First-principles data

Task: estimate the HSE06 result for SnTi$_{8}$Ge$_{16}$O$_{47}$ (P1, #1).
Answer: volume 13 Å³ per atom

Task: estimate the r²SCAN+U result for Cs$_{4}$VMo$_{3}$S$_{8}$O$_{32}$ (P$\bar{3}$, #147).
Answer: density 3.59 g/cm³ and energy above competing phases 1 meV/atom

Q: What does the study of doping limits (r²SCAN+rVV10, against HSE06's band edges) give for SnCs$_{4}$S$_{4}$ (P$\bar{4}$3n, #218)?
A: The p-type doping limit above the valence-band top is 0.11 eV.

Task: estimate the HSE06 result for the neutral V$_\text{O}$ defect in calcite-type InBO$_{3}$ (R$\bar{3}$c, #167).
Answer: change of the net moment by a vacancy 0.00 μB

Task: estimate the r2SCAN result for MoKO$_{3}$F (P2$_{1}$/m, #11).
Answer: bulk modulus 39 GPa

Q: What does r²SCAN+U give for WAl$_{2}$O$_{6}$ (P4$_{2}$/mnm, #136)?
A: The energy of formation is -2.9 eV per atom.

Task: estimate the HSE06 result for Hf$_{2}$Ag$_{5}$F$_{13}$ (P1, #1).
Answer: calculated least direct gap 3.63 eV and calculated band gap with spin-orbit coupling 3.52 eV

Task: estimate the r2SCAN result for TcIn$_{14}$MgO$_{24}$ (P$\bar{1}$, #2) (remark: the magnetic order is undecided).
Answer: largest atomic moment 1.78 μB, magnetisation 0.07 T and lead of parallel spins over the best other order 0.0 meV per magnetic atom